Calculated properties

Ge in place of one Mo atom 1.1 Å below the Si-terminated tetragonal MoSi2(112) surface, Ge relaxes off the site by BEEF-vdW on rescaled rev-vdW-DF2 geometries (remark: the same calculation in rev-vdW-DF2 missed its lab check on pure metals; metastable, as the impurity lies lower away from the site) => substitution energy (Ge taken from solid Ge, Mo returned to solid Mo) 2.71 eV, segregation energy (from the like site 5.0 Å deep, negative if this site is favored) -1.89 eV
substitutional W at the Ti site 1.3 Å below the Al-terminated γ-TiAl(110) surface, indexing convention: 4 atoms per unit cell by r2SCAN+rVV10 on rescaled rev-vdW-DF2 geometries (remark: the same calculation in rev-vdW-DF2 missed its lab check on pure metals; the slab may have a lower magnetic state) => substitution energy (W taken from solid W, Ti returned to solid Ti) 0.75 eV, segregation energy (from the like site 4.2 Å deep, negative if this site is favored) 0.07 eV